Co2NiGe6 (Immm) by r2SCAN → net magnetic moment μ 0.00 μB per atom
Ni2IrPt2 (R-3m) by r2SCAN → net magnetic moment μ 0.00 μB per atom
TiPd3 (I4/mmm) by r2SCAN → net magnetic moment μ 0.00 μB per atom
MgPtTe4 (P2/m) by r²SCAN+rVV10 → net magnetic moment μ 0.00 μB per atom
Ta3Nb2O11ClF (P1) by r²SCAN+D4 → net magnetic moment μ 0.00 μB per atom
GeSiSe4 (I-4) by r2SCAN → net magnetic moment μ 0.00 μB per atom
silicon(IV) sulfide (P-3c1) by r²SCAN+D4 → net magnetic moment μ 0.00 μB per atom
KAl7Si2F30 (R-3m) by r2SCAN → net magnetic moment μ 0.00 μB per atom
Rb4KAu2Br3 (P4/mmm) by r²SCAN+rVV10 → net magnetic moment μ 0.00 μB per atom
MgRu (P4/nmm) by r2SCAN → net magnetic moment μ 0.00 μB per atom
2H-tungsten sulfide selenide (P6_3mc) by r²SCAN+rVV10 → net magnetic moment μ 0.00 μB per atom
dipotassium trithionate (Pnma) by r2SCAN → net magnetic moment μ 0.00 μB per atom
Mn4Rh3Te4 (Pmm2) by r2SCAN (remark: the magnetic order is undecided) → net magnetic moment μ 0.83 μB per atom
Y3Bi12IrO24 (R-3) by r2SCAN → net magnetic moment μ 0.00 μB per atom
NaSc5Ir4Ag2 (I4/mmm) by r2SCAN → net magnetic moment μ 0.00 μB per atom
Ba2Nb5O9 (P4/mmm) by r2SCAN → net magnetic moment μ 0.00 μB per atom